Sr2LaFe3O9 [P-3c1]; r2SCAN+U; energy of formation: -2.45 eV per atom
Y8C3N [R-3m]; r2SCAN+rVV10; energy of formation: -0.65 eV per atom
ScAlSiO5 [Pna2_1]; r²SCAN; energy of formation: -3.33 eV per atom
Sn2SbO6 [P-1]; r2SCAN+rVV10; energy of formation: -1.81 eV per atom
Sc6AgGaC2 [Fm-3m]; PBEsol; energy of formation: -0.54 eV per atom
Ga3Br5 [C2/m]; r2SCAN+rVV10; energy of formation: -0.71 eV per atom
CrOs2Rh2 [R-3m]; r²SCAN; energy of formation: -0.03 eV per atom
Li5AgHg3Sb4 [P-4m2]; r2SCAN+rVV10; energy of formation: -0.37 eV per atom
Y2ZrS5 [Pnma]; r2SCAN+rVV10; energy of formation: -2.22 eV per atom
SrI2 [Fm-3m]; r²SCAN; energy of formation: -1.90 eV per atom [experimental value: SrI2 (Pbca): formation enthalpy = -135.5 kcal/mol (298 K)]
TiMo4Ga2 [Pmm2]; r²SCAN; energy of formation: -0.27 eV per atom
VIrBe2 [Fm-3m]; r²SCAN; energy of formation: -0.41 eV per atom
La3ZrN4 [P2/c]; r²SCAN; energy of formation: -1.61 eV per atom
LiVP2O7 [C2]; r2SCAN+U; energy of formation: -2.58 eV per atom
AuRuO2 [C2/m]; r²SCAN; energy of formation: -0.83 eV per atom
SnO2 [I4/m]; r2SCAN+U+rVV10; energy of formation: -1.86 eV per atom [experimental value: SnO2 (P42/mnm): formation enthalpy = -138.1 kcal/mol (291 K)]
ZrSbAs [C2/m]; r2SCAN+rVV10; energy of formation: -0.83 eV per atom
KBaMnFeVO5(PO4) [C2/m]; r2SCAN+U; energy of formation: -2.48 eV per atom
NaInS2 [P-4m2]; HSE06; energy of formation: -0.97 eV per atom
VPd2Ge3 [Pmc21], no spin; r²SCAN; energy of formation: -0.34 eV per atom
La2NiInO6 [P2_1/c]; r2SCAN+U; energy of formation: -2.63 eV per atom
NiSb3O6 [P-3]; r2SCAN+U+rVV10; energy of formation: -1.39 eV per atom
Co2GaF7 [C2221]; r2SCAN+U; energy of formation: -2.56 eV per atom
Ta4H3 [I-43d]; r²SCAN; energy of formation: -0.20 eV per atom
CsTiF3 [P-6m2]; r²SCAN; energy of formation: -3.08 eV per atom
Zn4BeO5 [P2_1]; r²SCAN; energy of formation: -1.89 eV per atom
CdBe2O3 [P6_1]; r²SCAN; energy of formation: -2.28 eV per atom
Co2Ru5 [Cm]; r²SCAN; energy of formation: 0.03 eV per atom
Ge3Se7 [P-1]; r2SCAN+rVV10; energy of formation: -0.23 eV per atom
La2Sc4O9 [C2/m]; r²SCAN; energy of formation: -3.70 eV per atom
YMo4N5 [P4/mmm]; r²SCAN; energy of formation: -0.80 eV per atom
ZnAl2S4 [Cm]; r²SCAN; energy of formation: -1.07 eV per atom